Simulation summary

With r²SCAN, we obtain for Sc2O2S (P63/mmc) (at 600 K) a frequency at which the normalised accumulated lattice thermal conductivity for 100 nm crystallites reaches 50% of 157 cm⁻¹ and a frequency at which the normalised accumulated lattice thermal conductivity for 100 nm crystallites reaches 90% of 317 cm⁻¹. With r²SCAN, we obtain for ZrCuSiAs-type LaZnAsO (at 300 K) a frequency at which the normalised accumulated lattice thermal conductivity for 100 nm crystallites reaches 50% of 76 cm⁻¹ and a frequency at which the normalised accumulated lattice thermal conductivity for 100 nm crystallites reaches 90% of 344 cm⁻¹. Calculations on Ti5Ge4 (Pnma) (at 600 K) with r²SCAN yield a frequency at which the normalised accumulated lattice thermal conductivity for 100 nm crystallites reaches 50% of 78 cm⁻¹ and a frequency at which the normalised accumulated lattice thermal conductivity for 100 nm crystallites reaches 90% of 171 cm⁻¹. With r²SCAN, we obtain for CsLi2BS3 (Pnma) (at 300 K) a frequency at which the normalised accumulated lattice thermal conductivity for 100 nm crystallites reaches 50% of 57 cm⁻¹ and a frequency at which the normalised accumulated lattice thermal conductivity for 100 nm crystallites reaches 90% of 270 cm⁻¹.